Simulation summary

tetragonal yttrium cobalt iridium phosphide Y₂Co₃IrP₄ in P-4m2, #115 by DFT (r2SCAN) -> volume 14.2 Å³ per atom
tetragonal hafnium iron arsenide HfFeAs in P4/nmm, #129 by DFT (r2SCAN) -> states at Fermi level with spin-orbit coupling 0.31 per eV per atom
Ba3Cr2O6 in R-3c by r2SCAN+U shifted to the HSE06 gap -> onset of direct absorption at 1 per μm 4.05 eV, theoretical onset above band gap 0.05 eV, onset of direct absorption at 10 per μm 4.96 eV, direct absorption at 589 nm 0.00 per μm, efficiency of an ideal solar cell 0.5 μm thick by direct absorption 0.0 %
tetragonal Ca₂MgAg₄Ga₃ intermetallic in P-4m2, #115 by DFT (r2SCAN) -> mean Bader charge (Ca) 1.42 e, mean Bader charge (Mg) 1.47 e, mean Bader charge (Ag) -0.89 e, mean Bader charge (Ga) -0.25 e
orthorhombic La₂NiIr₂ intermetallic in Immm, #71 by DFT (r2SCAN) -> elastic constant (C11) 195 GPa, elastic constant (C12) 105 GPa, elastic constant (C13) 79.6 GPa, elastic constant (C22) 179 GPa, elastic constant (C23) 77.0 GPa, elastic constant (C33) 162 GPa
orthorhombic indium hafnium fluoride In₂HfF₁₁ in Ibam, #72 by DFT (r2SCAN) -> mean Bader basin volume (In) 10.8 Å³, mean Bader basin volume (Hf) 9.3 Å³, mean Bader basin volume (F) 13.9 Å³
orthorhombic NaGdGeO₄ in Pnma, #62 by DFT (r2SCAN) -> largest spin moment within a sphere 6.85 μB, best other order less best altermagnet 0.0 meV per magnetic atom
Tb2ReB6 in Pbam by DFT (r2SCAN) -> electrons per atom (filled shells, Tb 5d) 2.1, band centre from the Fermi level (filled shells, Tb 5d) -3.39 eV, electrons per atom (filled shells, Re 5d) 5.7, band centre from the Fermi level (filled shells, Re 5d) -2.45 eV, electrons per atom (filled shells, B 2p) 2.4, band centre from the Fermi level (filled shells, B 2p) -3.76 eV
monoclinic Sc(NH₃)(NH₂)F₂ in P2₁/c, #14 by r2SCAN + SOC -> valence spin splitting 0.00 meV, valence spin splitting coefficient α 0.00 eV Å, conduction spin splitting 0.00 meV, conduction spin splitting coefficient α 0.00 eV Å
cubic potassium tin antimonide K₈SnSb₄ in Fd-3m, #227 by r2SCAN+rVV10 -> field gradient Vzz (Sn) 0.00 ×10²¹ V/m², field gradient Vzz (Sb) 38.4 ×10²¹ V/m², field gradient's asymmetry (Sb) 0.00, quadrupole coupling size (Sb) 505 MHz, highest NQR line (Sb) 151 MHz
monoclinic strontium bismuth oxide SrBiO₃ in C2/m, #12 by DFT (r2SCAN) -> elastic constant (C46) -9.3 GPa
cubic Ba₄SrB₃N₆ in Im-3m, #229 by DFT (r2SCAN) -> plasma frequency 1.77 eV, rms Fermi velocity 1.68 ×10⁵ m/s, resistivity times mean free path 32.5 ×10⁻¹⁶ Ω m²